First-principles data

Q: What does HSE03 give for the (001) surface plane of tetragonal scheelite BiVO4 (8.7 Å film)?
A: The calculated smallest valence-to-conduction band gap at the same k-point is 2.912 eV.

Task: estimate the BLYP result for the (010) surface of Pd2SiGe (space group Pmc21) (6.2 Å film).
Answer: workfunction 3.85 eV